DFT results

non-crystalline In-Ga oxide of metal composition In:Ga = 2:1, O atom (bonded to 3 In; 3.21 Å from the defect) at interstitial H (charge +1; as a hydroxyl; nearest metals In at 2.5 Å, In at 2.6 Å, Ga at 2.6 Å, In at 3.0 Å and In at 3.3 Å) | DFT (r2SCAN) (remark: such values missed their lab check; a learned potential made the glass) | nuclear quadrupole coupling constant C_Q of ¹⁷O: 5.33 MHz | EFG asymmetry parameter η: 0.29
amorphous In-Ga-Zn oxide (In:Ga:Zn = 3:2:1), O atom (bonded to 2 In, 1 Ga and 1 Zn; 3.47 Å from the defect) at an O vacancy holding one H (charge -1; as H on metal; the missing O was bonded to 2 In, 1 Ga and 1 Zn; nearest metals Ga at 1.9 Å, Zn at 2.1 Å, In at 2.2 Å, In at 2.4 Å and In at 3.6 Å) | LAK on r2SCAN geometries (remark: such values missed their lab check; a learned potential made the glass; it may ionize in a larger cell; metals trap two of the electrons, and in HSE06 such forms are almost never as stable as charge +1) | nuclear quadrupole coupling constant C_Q of ¹⁷O: 2.29 MHz
non-crystalline In-Ga oxide of metal composition In:Ga = 1:2, O atom (bonded to 2 In and 1 Ga; 3.69 Å from the defect) at interstitial H (charge +1; as a hydroxyl; nearest metals Ga at 2.6 Å, Ga at 2.6 Å, Ga at 2.7 Å, Ga at 3.1 Å and In at 3.3 Å) | LAK on r2SCAN geometries (remark: such values missed their lab check; a learned potential made the glass; includes a lasting rearrangement of the glass) | nuclear quadrupole coupling constant C_Q of ¹⁷O: 5.90 MHz
a-In–Ga–Zn–O with cation ratio In:Ga:Zn = 1:3:6, O atom (bonded to 1 In and 3 Zn; 2.99 Å from the defect) at an O vacancy with one H 4.2 Å away (charge -1; as H on metal; the missing O was bonded to 1 Ga and 3 Zn; the metals nearest to the vacant site are Zn at 1.4 Å, Zn at 1.4 Å, Zn at 1.6 Å, Zn at 3.4 Å and Zn at 3.4 Å) | HSE06 on r2SCAN geometries (remark: such values missed their lab check; a learned potential made the glass; metals trap two of the electrons, and in HSE06 such forms are almost never as stable as charge +1; the sign means little, as η is near 1) | nuclear quadrupole coupling constant C_Q of ¹⁷O: -2.14 MHz
non-crystalline In-Zn oxide of metal composition In:Zn = 2:1, O atom (bonded to 4 In; 2.78 Å from the defect) at interstitial H (charge -1; as H on metal; nearest metals In at 1.8 Å, In at 1.8 Å, In at 3.2 Å, In at 3.5 Å and In at 3.6 Å) | HSE06 on r2SCAN geometries (remark: such values missed their lab check; a learned potential made the glass; usually not the lowest form at this charge; includes a lasting rearrangement of the glass) | nuclear quadrupole coupling constant C_Q of ¹⁷O: 3.23 MHz
a-In–Ga–Zn–O with cation ratio In:Ga:Zn = 1:4:1, O atom (bonded to 2 Ga and 1 Zn at 1.84 to 1.97 Å), pristine structure from quench run 8 | r2SCAN with semicore states (remark: such values missed their lab check; a learned potential made the glass; the sign means little, as η is near 1) | nuclear quadrupole coupling constant C_Q of ¹⁷O: -4.80 MHz
non-crystalline In-Zn oxide of metal composition In:Zn = 5:1, O atom (bonded to 1 In and 3 Zn; 3.18 Å from the defect) at an O vacancy (charge 0; the missing O was bonded to 2 In and 1 Zn; nearest metals Zn at 1.7 Å, In at 2.1 Å, In at 2.5 Å, Zn at 2.7 Å and In at 3.0 Å) | DFT (r2SCAN) (remark: such values missed their lab check; a learned potential made the glass; it may ionize in a larger cell) | nuclear quadrupole coupling constant C_Q of ¹⁷O: 1.15 MHz | EFG asymmetry parameter η: 0.84
non-crystalline Ga-Zn oxide of metal composition Ga:Zn = 1:1, O atom (bonded to 2 Ga and 1 Zn at 1.83 to 2.05 Å) (the lower in coupling of 2 such), pristine structure from quench run 5 | r2SCAN with semicore states (remark: such values missed their lab check; a learned potential made the glass) | nuclear quadrupole coupling constant C_Q of ¹⁷O: 5.81 MHz
non-crystalline In-Ga oxide of metal composition In:Ga = 1:1, O atom (bonded to 2 In and 1 Ga; 2.94 Å from the defect) at an O vacancy (charge 0; the missing O was bonded to 2 In and 1 Ga; nearest metals Ga at 1.6 Å, In at 2.0 Å, In at 2.3 Å, In at 3.6 Å and In at 3.7 Å) | LAK on r2SCAN geometries (remark: such values missed their lab check; a learned potential made the glass) | nuclear quadrupole coupling constant C_Q of ¹⁷O: 5.56 MHz
amorphous In-Ga oxide (In:Ga = 1:5), O atom (bonded to 3 Ga at 1.83 to 1.95 Å) (the 3rd highest in coupling of 3 such), defect-free, quenched sample 7 | LAK on r2SCAN geometries (remark: such values missed their lab check; a learned potential made the glass) | nuclear quadrupole coupling constant C_Q of ¹⁷O: 4.10 MHz
a-In–Ga–Zn–O with cation ratio In:Ga:Zn = 2:1:3, O atom (bonded to 2 In and 1 Zn at 1.88 to 2.09 Å), pristine structure from quench run 4 | LAK on r2SCAN geometries (remark: such values missed their lab check; a learned potential made the glass) | nuclear quadrupole coupling constant C_Q of ¹⁷O: 4.97 MHz
non-crystalline In-Zn oxide of metal composition In:Zn = 1:2, O atom (bonded to 1 In and 3 Zn at 2.01 to 2.21 Å), pristine structure from quench run 7 | LAK on r2SCAN geometries (remark: such values missed their lab check; a learned potential made the glass) | nuclear quadrupole coupling constant C_Q of ¹⁷O: 3.00 MHz
amorphous In-Ga-Zn oxide (In:Ga:Zn = 4:1:1), O atom (bonded to 2 In and 1 Ga; 3.20 Å from the defect) at interstitial H (charge -1; as a hydroxyl; nearest metals Ga at 2.4 Å, In at 2.7 Å, In at 2.7 Å, In at 2.9 Å and In at 3.1 Å) | LAK on r2SCAN geometries (remark: such values missed their lab check; a learned potential made the glass; metals trap two of the electrons, and in HSE06 such forms are almost never as stable as charge +1; includes a lasting rearrangement of the glass) | nuclear quadrupole coupling constant C_Q of ¹⁷O: 4.88 MHz
amorphous InGaZnO4 quenched at 3 K/ps, O atom (bonded to 1 In, 1 Ga and 1 Zn at 1.80 to 2.12 Å), pristine structure from quench run 6 | LAK on r2SCAN geometries (remark: such values missed their lab check; a learned potential made the glass) | nuclear quadrupole coupling constant C_Q of ¹⁷O: 4.37 MHz
a-In–Ga–Zn–O with cation ratio In:Ga:Zn = 2:3:1, O atom (bonded to 2 In and 1 Ga; 3.28 Å from the defect) at an O vacancy (charge +2; the missing O was bonded to 2 In and 2 Ga; nearest metals Ga at 2.4 Å, In at 2.5 Å, Ga at 2.6 Å, In at 2.9 Å and In at 3.6 Å) | DFT (r2SCAN) (remark: such values missed their lab check; a learned potential made the glass) | nuclear quadrupole coupling constant C_Q of ¹⁷O: 5.36 MHz | EFG asymmetry parameter η: 0.21
a-In–Ga–Zn–O with cation ratio In:Ga:Zn = 1:2:1, O atom (neighbours Ga at 1.88 Å (which has 4 O), Ga at 1.99 Å (4 O), Zn at 2.11 Å (4 O), Ga at 2.12 Å (4 O); 3.59 Å from the defect) at interstitial H (charge -1; as H on metal; nearest metals Ga at 1.6 Å, In at 2.1 Å, Zn at 2.9 Å, Zn at 3.4 Å and Zn at 3.4 Å) | DFT (r2SCAN) (remark: such values missed their lab check; a learned potential made the glass; usually not the lowest form at this charge; includes a lasting rearrangement of the glass) | nuclear quadrupole coupling constant C_Q of ¹⁷O: 2.61 MHz | EFG asymmetry parameter η: 0.60
amorphous form of Ga2O3, O atom (bonded to 3 Ga; 3.05 Å from the defect) at an O vacancy with one H 2.1 Å away (charge -1; as H on metal; the missing O was bonded to 3 Ga; the metals nearest to the vacant site are Ga at 1.4 Å, Ga at 1.6 Å, Ga at 2.2 Å, Ga at 3.2 Å and Ga at 3.6 Å) | LAK on r2SCAN geometries (remark: such values missed their lab check; a learned potential made the glass; metals trap two of the electrons) | nuclear quadrupole coupling constant C_Q of ¹⁷O: 5.28 MHz
non-crystalline Ga-Zn oxide of metal composition Ga:Zn = 5:1, O atom (bonded to 2 Ga and 1 Zn; 2.44 Å from the defect) at an O vacancy (charge +2; the missing O was bonded to 3 Ga; nearest metals Ga at 1.7 Å, Ga at 2.4 Å, Ga at 2.7 Å, Ga at 2.9 Å and Ga at 3.2 Å) | HSE06 on r2SCAN geometries (remark: such values missed their lab check; a learned potential made the glass) | nuclear quadrupole coupling constant C_Q of ¹⁷O: 6.50 MHz
non-crystalline In-Ga oxide of metal composition In:Ga = 3:1, O atom (bonded to 3 In at 2.01 to 2.11 Å), pristine structure from quench run 7 | r2SCAN with semicore states (remark: such values missed their lab check; a learned potential made the glass) | nuclear quadrupole coupling constant C_Q of ¹⁷O: 5.65 MHz